Computed values

orthorhombic VTlO₃ in Pbcm by r2SCAN → mean atomic volume 16.7 Å^3/atom
monoclinic TlNa₂CsI₄ in P2/m by HSE06 → calculated Eg (direct) 4.06 eV, bandgap calculated with spin–orbit coupling (SOC) 3.45 eV, calculated minimum vertical band gap in the presence of SOC 3.62 eV